{"compound": "amorphous In-Ga-Zn-O (In:Ga:Zn = 1:2:1)", "system": "O atom (bonded to 2 In and 1 Ga; to 2 In and 2 Ga without the defect; 2.67 Å from the defect) at interstitial H (charge -1; as H on metal; nearest metals Ga at 1.6 Å, Zn at 2.1 Å, Ga at 2.7 Å, Ga at 3.1 Å and Ga at 3.2 Å)", "method": "r²SCAN", "remark": "such values missed their lab check; a learned potential made the glass; usually not the lowest form at this charge; includes a lasting rearrangement of the glass; the sign means little, as η is near 1", "¹⁷O QCC (C_Q) [MHz]": -2.87, "quadrupolar asymmetry": 0.98}
{"compound": "pristine AlN(10-10)", "system": "surface Al atom (bonded to H and 3 N; 0.1 Å above the adsorbate-free surface's top heavy atom) beside reacted H2 (split into H (on N) and H (on Al)), surface concentration Γ = 1.08 nm⁻²", "method": "r²SCAN ΔSCF on r²SCAN+rVV10 geometries", "remark": "its lab check passed, but had no case like this; other products may be lower", "aluminum 2p3/2 core-electron binding energy shift (ΔCEBE) from the same level in the substrate [eV]": -0.30, "Al 2p3/2 CLS in the initial-state approximation, relative to the substrate peak [eV]": -0.47, "final-state contribution to the Al 2p3/2 core-level shift relative to the substrate peak [eV]": 0.17}
{"compound": "RuO2(ads) → RuO(ads) + O(ads) on Ru(0001) at a C precoverage of 3.9 nm⁻²", "system": "1.02 nm² of surface per periodic cell", "method": "optB88-vdW//rev-vdW-DF2", "remark": "the same calculation in rev-vdW-DF2 missed its lab check on clean surfaces' barriers; the search may have missed a lower arrangement of the layer; any barrier to entering the layer is left out", "E_a,app (from the gas-phase reactant) [eV]": -4.21}
{"compound": "pristine TiN(100)", "system": "reaction [C5H7O2]* + Hf(NMe2)4 → NMe2* + [C5H7O2]Hf(NMe2)3* (Hf(NMe2)4 = tetrakis(dimethylamido)hafnium) at a full inhibitor layer of acetylacetone (enol) (bound by Hacac → C5H7O2* + ½ H2; 3.4 per nm²), at a gas pressure of 10 Pa, in a 1.78 nm² simulation cell", "method": "transition-state theory on r²SCAN+rVV10", "remark": "not checked against measurements; from a constrained structure, not a true saddle; with estimated vibrations", "log10 of the reactive uptake coefficient at 250 °C": -39.5}
{"compound": "beta-trisilicon tetranitride", "system": "point defect Pt_{Si}, charge +1, spin 1/2, about Cs symmetry, nucleus: Si with 4 N at 1.72 to 1.75 Å, 2.98 Å from the atom with the most spin, mean of 2 alike", "method": "r²SCAN on HSE06 geometries", "site spin magnetisation (Voronoi-cell integration) [electrons]": 0.003}
{"compound": "the reaction MoF5* + BH2* → MoF4* + BH2F* on Mo(110) precovered with 23.2 B per nm²", "system": "1.12 nm² cell", "method": "r²SCAN+rVV10//rev-vdW-DF2", "remark": "this method puts whole depositions too far uphill; a ligand has nearly left the adsorbed molecule; an adsorbed state may be short-lived; a bond is so stretched that an adsorbate may be little more than its pieces", "reaction energy at infinite separation of the adsorbed species [eV]": -1.28}
{"compound": "amorphous Al2O3 surface with an OH density of 7.2 nm⁻²", "system": "reaction Si3H8 → SiH(SiH3)2* + H*, at a gas pressure of 10 Pa, in a 1.11 nm² simulation cell", "method": "transition-state theory on rev-vdW-DF2//r²SCAN+rVV10", "remark": "this method missed its lab check on sticking probabilities; a higher saddle may lie on the way; a product has no bond to the surface, and might desorb; includes a surface proton's move; one patch of a glass that a learned potential made; the product can fall back, so it assumes a further step that takes 1 s; the slab has a lower form; with estimated vibrations", "log10(r_net / s⁻¹) per site at 150 °C, competing reactions neglected": -13.2, "log10(r_net / s⁻¹) per site at 250 °C, competing reactions neglected": -13.5, "log10(r_net / s⁻¹) per site at 350 °C, competing reactions neglected": -13.7, "log10(r_net / s⁻¹) per site at 450 °C, competing reactions neglected": -13.9}
{"compound": "initially clean Si(100)-p(2×2) with buckled dimers after adsorption of 3.4 F atoms per nm²", "system": "simulation cell with a 1.18 nm² cross-section parallel to the surface", "method": "HSE06//r²SCAN+rVV10", "remark": "r2SCAN+rVV10 missed its lab check on level shifts", "valence band maximum of the slab relative to vacuum [eV]": -6.13, "lowest empty electronic level of the slab, measured from vacuum [eV]": -5.08}